Computed values

crystal; case; method; remark; infrared intensity (per cell, field normal to the surface) [km/mol]
α-cristobalite SiO2(101) with 4.9 single silanols per nm²; band of the Si-O stretch of OH bonded to Ru and Si (one mode per cell) at the reacting site after the step O-H* + Ru(EtCp)(dmpd) → O-Ru(dmpd)* + EtCpH (dmpd = 2,4-dimethylpentadienyl), 1.6 nm² cell; PBEsol; "not checked against measurements; the product may have lower forms"; 33